[PET-OMat-S (machine-learned potential)] CdGeN2 [I-4m2, no. 119]: lowest optical phonon at the zone centre (negative if imaginary) = -31.32 cm⁻¹
[vdW-DF2] Na2YAsO4 [P2/m]: formation energy = -2.30 eV/atom